Mg2Pd3In3 (P63/mcm) / r²SCAN / formation energy per atom -0.55 eV per atom